DFT results

When the MgBe2As2(11-20) surface (space group No. 164) (3.8 Å thick layer) is calculated with r2SCAN, the mean distance to the closest neighbouring atom is 2.289 Å, the height difference between the highest and lowest nuclei in the film is 2.257 Å and the shortest interatomic distance is 2.214 Å.
When the (11-20) surface of pilsenite (Bi4Te3) (space group R-3m) (4.4 Å film) is calculated with PBEsol, the mean distance to the closest neighbouring atom is 2.929 Å, the height difference between the highest and lowest nuclei in the film is 2.268 Å and the shortest interatomic distance is 2.908 Å.